Simulation summary

α-gallium(III) nitride, Al<sub>Ga</sub>-V<sub>Ga</sub>, charge -3, C1 symmetry, local vibrational mode: the 2nd highest of 5 found about its light atoms, mostly of atoms other than the defect's Al / RPBE at r²SCAN's lattice (remark: may lie within the host's longitudinal optical band) / harmonic wavenumber ν̃: 743 cm-1
β-Si<sub>3</sub>N<sub>4</sub>(0001) with 6.0 NH<sub>2</sub>/nm² and 6.0 NH/nm², band of the antisymmetric deformation of CH3 bonded to N (mixed with the antisymmetric deformation of CH3 bonded to C; 4 modes per cell) at the reacting site after the step N-H* + Mo(NtBu)2(NMe2)2 → N-Mo(NtBu)2(NMe2)* + HNMe2, 1.5 nm² cell / rev-vdW-DF2 (remark: such values missed their lab check in r2SCAN+rVV10; the product may have lower forms) / ω<sub>harm</sub> (intensity-weighted mean): 1425 cm-1
pristine W(110), band of the C-O stretch of O bonded to C and two W (the higher in wavenumber of 2 such; one mode per cell) at the reacting site after the step Mo(CO)6 → Mo(CO)5* + CO*, 1.1 nm² cell / DFT-PBEsol (remark: such values missed their lab check in r2SCAN+rVV10; the product may have lower forms) / band position (harmonic approximation): 1368 cm-1
Q³ α-cristobalite SiO<sub>2</sub>(101) surface (4.9 SiOH nm⁻²), band of the Mo-O stretch of O bonded to Mo and Si (mixed with the Si-O stretch of O bonded to Mo and Si; one mode per cell) at the reacting site after the step O-MoCl4* + SiH4 → O-MoHCl3* + SiH3Cl (earlier: MoCl5 binds at O-H and loses Cl as HCl), 1.6 nm² cell / rev-vdW-DF2 (remark: such values missed their lab check in r2SCAN+rVV10; the product may have lower forms) / band position (harmonic approximation): 986 cm-1
cubic Y2O3 (Ia-3), Si on Y's site next to Zr on Y's site, charge 0, C1 symmetry, local vibrational mode: the 2nd highest of 3, mainly a stretch of O-Si / HSE06 at r²SCAN's lattice (remark: its lab check passed, but had no case like this) / harmonic wavenumber ν̃: 760 cm-1
otherwise H-terminated Si(110), band of the bend of SiH bonded to three Si (8 modes per cell) at the reacting site after the step GeCl4(g) → GeCl3* + Cl* (at two bonded surface atoms (bare Si and bare Si)), 1.3 nm² cell / r²SCAN+rVV10 (remark: the product may have lower forms) / ω<sub>harm</sub> (intensity-weighted mean): 631 cm-1 / harmonic wavenumber with deuterium substituted for hydrogen: 473 cm-1
pristine Mo(110), band of the symmetric C-H stretch of CH3 bonded to C (one mode per cell) at the reacting site after the step Pt(MeCp)Me3 → Pt(MeCp)Me2* + Me*, 1.1 nm² cell / rev-vdW-DF2 (remark: such values missed their lab check in r2SCAN+rVV10; other bonds also changed, which the equation doesn't show; the product may have lower forms) / band position (harmonic approximation): 2885 cm-1
bare Ru(0001), band of the C-C stretch of CH bonded to two C and Co (the lower in wavenumber of 2 such; one mode per cell) at the reacting site after the step CoCp(CO)2 → Co(C5H5)(CO)* + CO*, 1.0 nm² cell / r²SCAN+rVV10 (remark: such values missed their lab check in r2SCAN+rVV10; the product may have lower forms) / band position (harmonic approximation): 1131 cm-1 / harmonic wavenumber with deuterium substituted for hydrogen: 1074 cm-1